First-principles data

Formula & Symmetry & Functional & Result \\
\hline
intermetallic Rb₃Au₇ & Cmmm & r2SCAN & unscreened Drude ħω_p 3.39 eV; minimum unscreened ħω_p over polarizations 2.50 eV; solar absorptance α_s (opaque) 56 %; light transmittance τ_v of a 10 nm layer 42 %; spectral width of the hyperbolic regime 0.14 eV; average imaginary part of the interband relative permittivity (800–2500 nm) 13 \\
barium calcium lanthanum selenide Ba₂CaLaSe₄ & P2/m & r²SCAN+rVV10 & stiffness coefficient c11 85.6 GPa; stiffness coefficient c12 26.9 GPa; stiffness coefficient c13 38.6 GPa; stiffness coefficient c22 87.5 GPa; stiffness coefficient c23 39.3 GPa; stiffness coefficient c33 82.0 GPa \\
calcium copper oxide CaCu₆O₈ & Fm3̄m & r2SCAN & stiffness coefficient c11 193 GPa; stiffness coefficient c12 114 GPa; stiffness coefficient c44 49.7 GPa \\
yttrium copper germanide Y₂CuGe₂ & C2/m & r2SCAN & stiffness coefficient c11 153 GPa; stiffness coefficient c12 64.9 GPa; stiffness coefficient c13 41.0 GPa; stiffness coefficient c22 171 GPa; stiffness coefficient c23 57.3 GPa; stiffness coefficient c33 179 GPa \\
intermetallic Hf₃Ni₂AuZn₃ & P6̄2m & r2SCAN & real part ε_1 of the complex permittivity for 633 nm light 15; imaginary part of the dielectric constant at a wavelength of 633 nm 26 \\
Na2SrZn2O4 & C2/m & r2SCAN & EFG tensor eigenvalue V_zz for Na 2.00 ×10²¹ V/m²; η_Q(Na) 0.24; magnitude of the Na quadrupole coupling constant 5.04 MHz; position of the highest-frequency peak in the sodium NQR spectrum 2.54 MHz; EFG tensor eigenvalue V_zz for Sr -8.13 ×10²¹ V/m²; η_Q(Sr) 0.67 \\
zinc tantalum molybdenum oxide Zn₂TaMoO₆ & P2₁/m & r²SCAN+U & formation enthalpy -2.2 eV/atom \\
NbS2 & Cmcm & r²SCAN+rVV10 & Bader partial charge averaged over Nb sites 1.73 e; Bader partial charge averaged over S sites -0.87 e \\